{"formula": "Cs3KTl2Br6", "sg": "C2/m", "xc": "r²SCAN+rVV10", "electrons per atom (filled shells, Cs 5p)": 6.0, "band centre from the valence band top (filled shells, Cs 5p) [eV]": -7.08, "electrons per atom (filled shells, K 3p)": 6.0, "band centre from the valence band top (filled shells, K 3p) [eV]": -12.16, "electrons per atom (filled shells, Tl 6s)": 2.0, "band centre from the valence band top (filled shells, Tl 6s) [eV]": -3.27}